First-principles data

Formula, Space group, Functional, Result, experiment
MnVO₃, "R3̄, no. 148", PBE, density 4.95 g/cm³; energy above competing phases 28 meV/atom; cohesive energy 5.71 eV/atom; states at Fermi level 0.48 per eV per atom, -
LaAgAs₂, "P4/nmm, no. 129", r2SCAN+rVV10, density 7.37 g/cm³; energy above competing phases 20 meV/atom; cohesive energy 4.32 eV/atom; states at Fermi level 0.20 per eV per atom, -
LaMg₂H₇, "P4₁2₁2, no. 92", r²SCAN, density 3.06 g/cm³; energy above competing phases 133 meV/atom; cohesive energy 2.67 eV/atom, density = 3.349 g/cm³
barium tetrapolyphosphate (Ba₃P₄O₁₃), "P1̄, no. 2", PBE, density 3.66 g/cm³; energy above competing phases 110 meV/atom; cohesive energy 5.56 eV/atom, Ba3P4O13 (phase not stated): density = 4.1 g/cm³ (Eu-doped)
AgAl3Te5, P21, r²SCAN, density 4.84 g/cm³; energy above competing phases 30 meV/atom; cohesive energy 3.25 eV/atom, -
fcc Fe, Fm-3m, r²SCAN, density 7.64 g/cm³; energy above competing phases 102 meV/atom; cohesive energy 4.56 eV/atom; states at Fermi level 0.76 per eV per atom, "density = 7.65 g/cm³ (γ, fcc, high-temperature phase), cohesive energy = 95.2 kcal/mol, or 4.13 eV per atom (γ, standard sublimation enthalpy)"
RbAlSn₂Te₆, "P1, no. 1", r2SCAN+rVV10, density 4.92 g/cm³; energy above competing phases 20 meV/atom; cohesive energy 3.14 eV/atom, -
Si2B3O4S3, C2/m, r2SCAN+rVV10, density 2.48 g/cm³; energy above competing phases 20 meV/atom; cohesive energy 5.85 eV/atom, -
Na2AcCmPo4, P2/m, r²SCAN, density 7.51 g/cm³; energy above competing phases 9 meV/atom; cohesive energy 3.59 eV/atom, -
H₃B₇O₉, "R3, no. 146", PBE, density 0.70 g/cm³; energy above competing phases 21 meV/atom; cohesive energy 6.00 eV/atom, -
ThCoGe, "P4/nmm, no. 129", r²SCAN, density 10.06 g/cm³; cohesive energy 5.46 eV/atom; states at Fermi level 0.393 per eV per atom, -
CuZn₂Mn₃O₈, "P1̄, no. 2", r²SCAN, density 5.56 g/cm³; energy above competing phases 33 meV/atom; cohesive energy 4.56 eV/atom, -